Simulation summary

Q: What does transition-state theory on HSE06-D3(BJ)//r2SCAN+rVV10 give for HfCl4 adsorbed on amorphous Al2O3 film surface with an areal OH density of 7.2/nm² (1.11 nm² cell, gas at 10 Pa) (remark: not checked against measurements; includes a surface proton's move; one patch of a glass that a learned potential made; the slab has a lower form)?
A: The log10 of the equilibrium fractional coverage by the intact molecule, ignoring reactions (250 °C) is 0.0.

Q: What does HSE06+D3(BJ)//r2SCAN+rVV10 give for the clean m-HfO2(-111) surface with an adsorbed Ni_4 cluster (unreacted with the surface) (remark: the same calculation in r2SCAN+rVV10 missed its lab check)?
A: The energy of the heaped or upright form less the flat-lying form is 0.41 eV.